Tl4SiCS6 in P-1, #2
functional: r2SCAN+rVV10
mass density: 5.81 g/cm^3
decomposition energy ΔEd (compound minus competing phases): 71 meV/atom
atomization energy per atom: 3.76 eV per atom